First-principles data

compound & symmetry & case & method & calculated smallest direct gap [eV] \\
\hline
LiTaSe$_{2}$ & P6$_{3}$/mmc & at the lattice parameters of LiTaS$_{2}$ & optB88-vdW & 1.679 \\